Formula, Space group, Case, Method, Remark, Result, experiment
Hg₄TeSSe₂, Pm, -, MACE-MPA-0 (machine-learned potential), without LO-TO splitting, highest Γ-point phonon frequency 209 1/cm, -
Ni₂AgSn, Fm3̄m, -, DFT-PBEsol, -, single-crystal elastic constant C44 81.14 GPa; Poisson's ratio from the Hill-averaged bulk and shear moduli 0.395, -
β-nickel diarsenide, -, +1.2% axial strain in the [010] direction, PET-OMat-S (machine-learned potential), without LO-TO splitting, highest Γ-point phonon frequency 280 1/cm, -
GaZn₂, I4/mmm, -, DFT-PBE, "doubtful: the k-mesh, or the interpolation on it, may be too coarse", DOS within ~0.2 eV of EF 0.263 states/eV per atom, -
Zn2AsI, R3m, -, DFT (LDA), -, compression modulus 40 GPa, -
MgO, Pm-3n, "-3% biaxial strain in the (001) plane, other dimensions held", PBE0, -, computed smallest valence-to-conduction band gap at the same k-point 5.184 eV, "unstrained MgO (magnesia, Fm-3m): band gap 7.8 eV"
Cs, P63/mmc, -, DFT-PBEsol, doubtful, energy relative to the body-centred cubic (bcc) structure -8.09 meV atom⁻¹, -
MnTa, Pmmn, -, revPBE, not the ground state, DOS within ~0.4 eV of EF 1.232 states/eV per atom; spin polarization near EF -14.23 %; maximum atom-resolved spin moment 2.545 μB, -
PbZnTe2, P-4m2, -, DFT-PBEsol, -, volumetric mass density 6.119 g/cm³; mean nearest-neighbour (NN) spacing 2.765 Å; unit-cell parameter a 4.481 Å; length of lattice vector c 7.131 Å; average nearest-neighbor distance at the 4-coordinate Pb site 3.102 Å, -
Ti₂WGe₆, C222, (001)-plane biaxial strain: -1.5%, DFT (LDA), -, computed energy gap 0.00 eV, -
Na₂H₄NiSe₂O₁₀, P1̄, (100)-plane biaxial strain: -1%, DFT-PBE, doubtful: the differences between the cells may be largely numerical noise or rounding, conduction-band effective mass 4.28 m₀, -
4H-ZnS, P63mc, -, DFT-r2SCAN, -, unit-cell parameter a 3.808 Å; length of lattice vector c 12.46 Å; volumetric mass density 4.137 g/cm³; mean nearest-neighbour (NN) spacing 2.332 Å; shortest bond length from Zn to its first coordination sphere 2.332 Å; d_max from Zn to its first coordination shell 2.338 Å, "a = 3.81, c = 12.46 Å (4H); ZnS (α, P63mc): density 4.087 g/cm³"
Ga₃V₃N₈, P6̄, -, DFT-PBEsol, -, unit-cell parameter a 8.138 Å; length of lattice vector c 3.134 Å; volumetric mass density 4.379 g/cm³; mean nearest-neighbour (NN) spacing 1.790 Å; shortest bond length from Ga to its first coordination sphere 1.834 Å; d_max from Ga to its first coordination shell 1.988 Å, -
3C-carborundum, -, -, DFT-PBE, -, isotropic shear modulus μ (Hill approximation) 186.6 GPa; modulus of elasticity (Hill average) 433.2 GPa; relative total energy (P63mc phase taken as zero) 0.58 meV atom⁻¹; Poisson's ratio from the Hill-averaged bulk and shear moduli 0.161; empirical Vickers hardness estimate 28.18 GPa, "shear modulus 186 GPa (β), Young's modulus 440 GPa (3C), Poisson's ratio 0.19 (β), Vickers hardness 2500 kgf/mm², or 24.52 GPa (β, pressureless-sintered dense commercial ceramic)"
ellisite (Tl3AsS3), R3m, -, DFT-PBE, -, E_f -0.33 eV/atom, -
LaAsAl₂O₆, R32, -, DFT-r2SCAN, -, conduction-band effective mass 0.33 m₀, -
WMoAl₁₀, P312, -, PET-OMat-S (machine-learned potential), -, compression modulus 143 GPa, -
NbAlB₄, Pmmm, (100)-plane biaxial strain: +1.2%, DFT (LDA), -, computed energy gap 0.00 eV, -
VNbO₄, I4₁md, "spin-polarized, FM", DFT-PBE, -, computed energy gap 0.00 eV, -
CsRbScTlCl₆, F4̄3m, -, DFT-PBEsol, -, E_f -1.92 eV/atom, -
Nb, Im-3m, at 15 GPa, DFT-PBEsol, -, unit-cell parameter a 3.194 Å; volumetric mass density 9.471 g/cm³; mean nearest-neighbour (NN) spacing 2.766 Å; shortest bond length from Nb to its first coordination sphere 2.766 Å; d_max from Nb to its first coordination shell 2.766 Å; (V − V0)/V0 -6.875 %, "Nb (Im-3m) at ambient pressure: density 8.57 g/cm³ (at STP); Nb (bcc, Im-3m) at ambient pressure: a = 3.294 Å (293 K, X-ray diffraction)"
InGaNAs, P3m1, -, PET-MAD-S 1.6+D3(BJ) (machine-learned potential), -, V/N 18.7 Å³/atom, -
defect chalcopyrite mercury indium selenide, -, -, DFT-PBEsol, -, volumetric mass density 6.291 g/cm³; mean nearest-neighbour (NN) spacing 2.611 Å; unit-cell parameter a 5.846 Å; length of lattice vector c 11.53 Å; average nearest-neighbor distance at the 4-coordinate Hg site 2.667 Å, "density 6.3 g/cm³ (defect chalcopyrite), a = 5.764, c = 11.8 Å (defect chalcopyrite, 298 K)"
BC8 elemental silicon, -, -, DFT-PBE, doubtful, Poisson's ratio from the Hill-averaged bulk and shear moduli 0.205, "Si (cubic, Fd-3m): Poisson's ratio 0.28"